Computed values

With DFT-r2SCAN, we obtain for HfVCr (space group Imma) a free-carrier plasma energy without interband screening of 3.07 eV, a first (lowest) plasmon energy of 9.07 eV, a plasmonic FOM (−Re ε/Im ε) at 633 nm of 0.22, a fraction of incident sunlight absorbed by an opaque specimen of 39 %, a visible transmittance T_vis at a film thickness of 10 nm of 17 % and a mean imaginary dielectric constant ε₂ due to interband transitions at wavelengths of 800 to 2500 nm of 40. Calculations on Co2Rh7 (space group P-31m) with DFT-r2SCAN yield a Co 3d partial density of states at the Fermi level per eV per Co atom of 1.04 and a Rh 4d partial density of states at the Fermi level per eV per Rh atom of 0.97.